Calculations on Ti2SnN (R3m) with r2SCAN yield a volume of 14.3 Å^3/atom.

With HISS+SOC, we obtain for Hg2Ge2P3Sb (C2) a volume of 23.7 Å^3/atom.